{"compound": "Ta2AlC", "space_group": "#194", "system": "Cd at the C position", "method": "PBEsol on r²SCAN geometries", "remark": "not checked against measurements", "defect formation energy of dissolved Cd, carbon chemical potential from diamond, Cd from its bulk [eV]": 9.21}
{"compound": "Ni3Al (trinickel aluminide)", "space_group": "#221", "system": "P bound to the Al vacancy, P coordinated by 12 Ni, vacancy formation energy included, P referenced to P2 gas and removed Al to elemental Al", "method": "r2SCAN", "remark": "not checked against measurements; run without spin, though r2SCAN would give the crystal moments", "heat of solution without zero-point correction [eV]": -0.43, "dissolution energy including zero-point vibrational energy [eV]": -0.43}
{"compound": "TiC (titanium monocarbide)", "space_group": "#225", "system": "F bound to the C vacancy, F neighboring 6 Ti, incl. C vacancy formation, μ_F from HF with H2 as product, μ_C from pure C", "method": "r2SCAN", "remark": "not checked against measurements", "heat of solution without zero-point correction [eV]": -0.97, "dissolution energy including zero-point vibrational energy [eV]": -1.03}
{"compound": "RhSi (rhodium monosilicide)", "space_group": "#62", "system": "Y at the Si position, rich limits from the elemental reference phases or the onset of spontaneous vacancy formation, neglecting secondary compound phases", "method": "RPBE on r²SCAN geometries", "remark": "not checked against measurements", "heat of solution of bulk yttrium at the Rh-rich limit [eV]": 0.29, "heat of solution of bulk yttrium at the Si-rich limit [eV]": 1.87}
{"compound": "TiN (titanium mononitride)", "space_group": "#225", "system": "vanadium at an interstitial site", "method": "r2SCAN", "remark": "not checked against measurements", "V defect formation energy (reference: elemental bulk V) [eV]": 8.10}
{"compound": "NbSi2 (niobium disilicide)", "space_group": "#180", "system": "Y at the Si position", "method": "PBEsol on r²SCAN geometries", "remark": "not checked against measurements", "heat of solution of yttrium (references: bulk Y and bulk Si) [eV]": 2.97}
{"compound": "PtAl2", "space_group": "Fm-3m", "system": "Hf on Al's site", "method": "r2SCAN", "remark": "not checked against measurements", "heat of solution of hafnium (references: bulk Hf and bulk Al) [eV]": 0.39}
{"compound": "Re", "space_group": "P63/mmc", "system": "C trapped at a vacancy, C next to 5 Re, including the vacancy's formation, C taken from CH4 with release of H2", "method": "RPBE on rescaled r²SCAN geometries", "remark": "not checked against measurements", "heat of solution without zero-point correction [eV]": 4.17, "ΔE_sol (with r2SCAN ZPE correction) [eV]": 3.64}